1. clean a-HfO2, reaction Hf* + 2 AlCl3(g) → [2 Al in Hf's place, with 2 Cl adsorbed]* + HfCl4(g) at a top Hf atom (originally bonded to 5 O), 1.19 nm² surface cell: ωB97M-V//r2SCAN+rVV10 (remark: not checked against measurements; one patch of a glass that a learned potential made; the new atom lies far from the old one's site) reaction energy of the conversion -3.85 eV